Within r2SCAN meta-GGA, NaLuW2O8 (I-4) is found to have a D_calc of 7.83 g/cm3, an energy relative to the most stable decomposition products of 6 meV/atom and an E_coh of 6.39 eV atom⁻¹.
Within r²SCAN+rVV10, SrIn2P2 (P63/mmc) is found to have a D_calc of 4.83 g/cm3, an energy relative to the most stable decomposition products of -72 meV/atom and an E_coh of 3.65 eV atom⁻¹.
Within r²SCAN+rVV10, PdGa5 (I4/mcm) is found to have a D_calc of 7.47 g/cm3, an energy relative to the most stable decomposition products of 6 meV/atom, an E_coh of 3.49 eV atom⁻¹ and a density of states at the Fermi level of 0.20 per eV per atom.
Measurements on Ti3InN (Pm-3m) find a density of 6.15 g/cm³ (cubic, X-ray density). inverse perovskite Ti3InN was studied in DFT (PBEsol), where its D_calc equals 6.33 g/cm3 and its density of states at the Fermi level equals 0.92 per eV per atom.
Within r2SCAN meta-GGA, Au2AgAl (Fm-3m) is found to have a D_calc of 13.15 g/cm3, an E_coh of 3.52 eV atom⁻¹ and a density of states at the Fermi level of 0.25 per eV per atom.
Within r2SCAN meta-GGA, Na3YF6 (P21) is found to have a D_calc of 3.59 g/cm3, an energy relative to the most stable decomposition products of 71 meV/atom and an E_coh of 4.78 eV atom⁻¹.
Within DFT (PBEsol), Th3InC (Pm-3m) is found to have a D_calc of 10.76 g/cm3 and a density of states at the Fermi level of 0.89 per eV per atom.
Within r2SCAN meta-GGA, TeIBr (P21/m) is found to have a D_calc of 5.11 g/cm3, an energy relative to the most stable decomposition products of 69 meV/atom and an E_coh of 1.78 eV atom⁻¹.
YAg (Cmcm) was studied in r²SCAN+rVV10, where its D_calc equals 6.73 g/cm3, its energy relative to the most stable decomposition products equals 29 meV/atom, its E_coh equals 4.04 eV atom⁻¹ and its density of states at the Fermi level equals 0.87 per eV per atom.
MnInAsSe (R3m) was studied in r2SCAN meta-GGA, where its D_calc equals 4.99 g/cm3, its energy relative to the most stable decomposition products equals 51 meV/atom and its E_coh equals 3.37 eV atom⁻¹.
Within r²SCAN+rVV10, La4PSe3 (Pm-3m) is found to have a D_calc of 6.12 g/cm3, an energy relative to the most stable decomposition products of 15 meV/atom, an E_coh of 5.77 eV atom⁻¹ and a density of states at the Fermi level of 0.48 per eV per atom.
AcAl2Si2 (P-3m1) was studied in DFT (PBEsol), where its D_calc equals 4.99 g/cm3 and its density of states at the Fermi level equals 0.36 per eV per atom.
Within r2SCAN meta-GGA, BaAu2H2 (P-6m2) is found to have a D_calc of 9.09 g/cm3, an E_coh of 3.17 eV atom⁻¹ and a density of states at the Fermi level of 0.141 per eV per atom.
Ni2PtSi (I4/mcm) was studied in DFT (PBE), where its D_calc equals 11.49 g/cm3, its energy relative to the most stable decomposition products equals -2 meV/atom, its E_coh equals 5.41 eV atom⁻¹ and its density of states at the Fermi level equals 0.28 per eV per atom.
Na2BaUOS4 (Imm2) was studied in r2SCAN meta-GGA, where its D_calc equals 4.12 g/cm3 and its E_coh equals 4.58 eV atom⁻¹.
RbNbB2O6 (Cc) was studied in r2SCAN meta-GGA, where its D_calc equals 3.54 g/cm3, its energy relative to the most stable decomposition products equals -10 meV/atom and its E_coh equals 6.34 eV atom⁻¹.
Li2Ge3SiTe5 (P3m1) was studied in r²SCAN+rVV10, where its D_calc equals 5.45 g/cm3 and its E_coh equals 3.20 eV atom⁻¹.
LiCuI2 (I-42d) was studied in DFT (PBEsol), where its D_calc equals 4.68 g/cm3.
Li2AuN (F-43m) was studied in DFT (PBEsol), where its D_calc equals 8.31 g/cm3 and its density of states at the Fermi level equals 0.20 per eV per atom.
YMgGa (P-62m) was studied in r2SCAN meta-GGA, where its D_calc equals 4.50 g/cm3, its energy relative to the most stable decomposition products equals -50 meV/atom, its E_coh equals 3.47 eV atom⁻¹ and its density of states at the Fermi level equals 0.11 per eV per atom.
Within DFT (PBEsol), Zr2MoTc3 (R-3m) is found to have a D_calc of 9.35 g/cm3 and a density of states at the Fermi level of 1.01 per eV per atom.
Within r²SCAN+rVV10, Nb3Si2 (P4/mbm) is found to have a D_calc of 7.05 g/cm3, an energy relative to the most stable decomposition products of 16 meV/atom, an E_coh of 6.71 eV atom⁻¹ and a density of states at the Fermi level of 0.66 per eV per atom.
Within r2SCAN meta-GGA, LaPdSn (P63mc) is found to have a D_calc of 7.81 g/cm3, an energy relative to the most stable decomposition products of 67 meV/atom, an E_coh of 4.68 eV atom⁻¹ and a density of states at the Fermi level of 1.02 per eV per atom.
PaCo2 (Fd-3m) was studied in r2SCAN meta-GGA, where its D_calc equals 13.72 g/cm3, its energy relative to the most stable decomposition products equals 36 meV/atom, its E_coh equals 5.47 eV atom⁻¹ and its density of states at the Fermi level equals 0.67 per eV per atom.